| formula | system | method | remark | result |
|---|---|---|---|---|
| bare TiN(100) | reaction [C5HF6O2]* + Mo(CO)6 → [C5HF6O2]Mo(CO)5* + CO at a full inhibitor layer of hexafluoroacetylacetone (enol) (bound by Hhfac → C5HO2F6* + ½ H2; 2.8 per nm²), 1.78 nm² cell | r2SCAN+rVV10 | not checked against measurements; from a constrained structure, not a true saddle | TS energy relative to separated reactants 4.12 eV |
| amorphous Al2O3 surface bearing 7.2 OH groups per nm² | reaction [C5H7O2]* + Hf(NMe2)4 → NMe2* + [C5H7O2]Hf(NMe2)3* (Hf(NMe2)4 = tetrakis(dimethylamido)hafnium) at a full inhibitor layer of acetylacetone (enol) (bound by Hacac + OH* → C5H7O2* + H2O; 3.6 per nm²), 1.11 nm² cell | rev-vdW-DF2//r2SCAN+rVV10 | not checked against measurements; from a constrained structure, not a true saddle; one patch of a glass that a learned potential made; the slab has a lower form; the top may be a constrained point on the way into the layer | TS energy relative to separated reactants 1.73 eV |
| clean tungsten (110) surface | reaction [C8H18O3P]H* + Hf(NMe2)4 → [C8H18O3P]Hf(NMe2)3* + HNMe2 (Hf(NMe2)4 = tetrakis(dimethylamido)hafnium) at a full inhibitor layer of octylphosphonic acid (bound by OctPO3H2 → PC8H18O3* + ½ H2; 5.4 per nm²), 1.48 nm² cell | rev-vdW-DF2//r2SCAN+rVV10 | not checked against measurements; from a constrained structure, not a true saddle | TS energy relative to separated reactants 8.83 eV; activation barrier from the adsorbed state 9.37 eV |
| clean copper (111) surface | reaction Ru(tmm)(CO)3 → Ru(tmm)(CO)2* + CO* (Ru(tmm)(CO)3 = tricarbonyl(trimethylenemethane)ruthenium) at a full inhibitor layer of butanoic acid (bound by nPrCOOH → C4H7O2* + ½ H2; 6.1 per nm²), less one molecule per cell,, 1.48 nm² cell | optB88-vdW//r2SCAN+rVV10 | not checked against measurements; an unconfirmed saddle; the inhibitors move aside, over an unknown barrier | TS energy relative to separated reactants 2.03 eV; activation barrier from the adsorbed state 2.57 eV; change in transition-state energy on inhibition, inhibited minus uninhibited, most favourable site on each surface 2.07 eV |
| clean ruthenium (0001) surface | reaction [C5H7O2]* + HfCp2Me2 → Me* + [C5H7O2]Hf(C5H5)2Me* (HfCp2Me2 = bis(cyclopentadienyl)dimethylhafnium) at a full inhibitor layer of acetylacetone (enol) (bound by Hacac → C5H7O2* + ½ H2; 2.5 per nm²), less one molecule per cell,, 1.57 nm² cell | rev-vdW-DF2//r2SCAN+rVV10 | not checked against measurements; from a constrained structure, not a true saddle | TS energy relative to separated reactants -0.17 eV; activation barrier from the adsorbed state 0.75 eV |
| Mo(110), with half a layer of O in threefold hollows (2×1) | reaction [C4H9S]* + MoCl5 → Cl* + [C4H9S]MoCl4* at a full inhibitor layer of butanethiol (bound by BuSH → C4H9S* + ½ H2; 5.0 per nm²), less one molecule per cell,, 1.82 nm² cell | r2SCAN+rVV10 | not checked against measurements; the reference layer relaxed to a lower form; the top may be a constrained point on the way into the layer | TS energy relative to separated reactants -1.43 eV |
| amorphous HfO2 with 6.7 F per nm² | reaction [C6H7N]* + HfCl4 → [C6H7N]·HfCl4 at a full inhibitor layer of aniline (bound by aniline → aniline*; 3.3 per nm²), less one molecule per cell,, 1.19 nm² cell | optB88-vdW//r2SCAN+rVV10 | not checked against measurements; one patch of a glass that a learned potential made; the slab has a lower form | TS energy relative to separated reactants -0.32 eV; activation barrier from the adsorbed state 0.95 eV; reaction energy from the separated reactants to the adsorbed products -0.72 eV; ΔE_rxn (separated reactants → separated products) 0.76 eV |
| amorphous SiO2 surface bearing 4.1 OH groups per nm² | reaction O-H* + LaCp3 → O-La(C5H5)2* + CpH (LaCp3 = tris(cyclopentadienyl)lanthanum) at a full inhibitor layer of (dimethylamino)trimethylsilane (bound by SiMe3(NMe2) + H* → SiC3H9* + C2H7N; 2.8 per nm²), 1.45 nm² cell | rev-vdW-DF2//r2SCAN+rVV10 | not checked against measurements; a spectator ligand has slipped on or left its metal; one patch of a glass that a learned potential made; the slab has a lower form | TS energy relative to separated reactants 2.22 eV; change in transition-state energy on inhibition, inhibited minus uninhibited, most favourable site on each surface 2.95 eV; reaction energy from the separated reactants to the adsorbed products 1.82 eV |
| amorphous MoO3 with 4.1 OH per nm² (a model of molybdenum's native oxide) | reaction Ru(EtCp)(dmpd) → RuC14H20* (in which its Ru-C bond parts; Ru(EtCp)(dmpd) = (2,4-dimethylpentadienyl)(ethylcyclopentadienyl)ruthenium), 1.46 nm² cell | r2SCAN+rVV10 | this method missed its lab check on barriers; a spin crossing wasn't calculated; an approximate top, which may be no true saddle; its electronic state is in doubt; one patch of a glass that a learned potential made; the path was followed in a higher electronic state | TS energy relative to separated reactants -0.92 eV |
| hydroxylated w-ZnO(0001) with 5.6 bridging OH nm⁻² | reaction Ru(EtCp)2 → Ru(EtCp)* + EtCp* (Ru(EtCp)2 = bis(ethylcyclopentadienyl)ruthenium) at a full inhibitor layer of (dimethylamino)trimethylsilane (bound by SiMe3(NMe2) + H* → SiC3H9* + C2H7N; 2.8 per nm²), 1.44 nm² cell | rev-vdW-DF2//r2SCAN+rVV10 | not checked against measurements; from a constrained structure, not a true saddle; other bonds change too; the polar slab has an unscreened field | TS energy relative to separated reactants 5.52 eV; activation barrier from the adsorbed state 5.98 eV; change in transition-state energy on inhibition, inhibited minus uninhibited, most favourable site on each surface 4.74 eV |
| amorphous Ta2O5 with 4.7 OH per nm², carrying the product of Ru(PhEt)(Et-chd) → RuC8H12* + C8H10* (and then C8H10 leaves to the gas) | reaction Ru(Et-chd)* + H2 → Ru(H2)* + Et-chd (with the co-reactant's H-H bond parted), 1.27 nm² cell | HSE06-D3(BJ)//r2SCAN+rVV10 | not checked against measurements; a barrierless path may exist; a higher saddle may lie on the way; a lower path may exist; one patch of a glass that a learned potential made; the precursor's own reaction is doubtful; the slab has a lower form | TS energy relative to separated reactants 0.99 eV |
| a-Si3N4 with 4.3 NH2/nm² and 4.3 NH/nm² | reaction Si(NCO)4 → SiC4N4O4* (in which the surface's Si-N bond parts), 1.16 nm² cell | r2SCAN+rVV10 | this method missed its lab check on barriers; its edge-sharing tetrahedra may be unusually reactive; one patch of a glass that a learned potential made; the reference surface relaxed to a lower form; the slab has a lower form; the surface rearranged as it relaxed | TS energy relative to separated reactants -0.13 eV |
| Si(100)(2×1) saturated with one NH2/H pair per dimer (all NH2 on one side of the row) | reaction N-H* + Hf(MeCp)2Me(OMe) → N-Hf(MeCp)2(OMe)* + CH4 (Hf(MeCp)2Me(OMe) = methoxo(methyl)bis(methylcyclopentadienyl)hafnium), 1.18 nm² cell | HSE06-D3(BJ)//r2SCAN+rVV10 | r2SCAN+rVV10 missed its lab check on barriers | TS energy relative to separated reactants 0.21 eV |
| Ru(0001) surface covered by disordered RuO2 with 3.8 OH/nm² (Ru native-oxide model) | reaction HfCpCl3 → Hf(C5H5)Cl2* + Cl* (HfCpCl3 = trichloro(cyclopentadienyl)hafnium), 1.57 nm² cell | rev-vdW-DF2//r2SCAN+rVV10 | r2SCAN+rVV10 missed its lab check on barriers; an unconfirmed saddle; its electronic state is in doubt; one patch of a glass that a learned potential made | TS energy relative to separated reactants -1.16 eV |